First-principles data

## strontium lanthanum silver germanide SrLaAg$_2$Ge$_2$ (#164), (11$\bar{2}$0) slab, t$_{film}$ = 4.5 Å
r²SCAN results
mean nearest-neighbour (NN) spacing: 2.774 angstrom
extent of the slab's atomic coordinates along the surface normal: 2.681 angstrom
minimum interatomic distance: 2.624 angstrom

## LaYS3 (P21/m), (100) surface, 15.6 Å film
HSE06 results
mean nearest-neighbour (NN) spacing: 2.716 angstrom
extent of the slab's atomic coordinates along the surface normal: 14.08 angstrom
minimum interatomic distance: 2.576 angstrom

## BaAuSbSe$_3$(010) surface (#11), t$_{film}$ = 4.1 Å
r²SCAN results
mean nearest-neighbour (NN) spacing: 2.611 angstrom
extent of the slab's atomic coordinates along the surface normal: 3.547 angstrom
minimum interatomic distance: 2.452 angstrom

## KCaAs (P4/nmm), (100) surface, 7.6 Å film
HSE06 results
mean nearest-neighbour (NN) spacing: 2.984 angstrom
extent of the slab's atomic coordinates along the surface normal: 5.141 angstrom
minimum interatomic distance: 2.812 angstrom